First-principles data

Calculations on Re substituting for Ta in L12 TaCo3 in Pm-3m (1 in 8) with PBEsol+DMFT yield a largest lasting moment of a d shell in the paramagnet of 0.215 μB and a largest instantaneous moment of a d shell of 1.449 μB.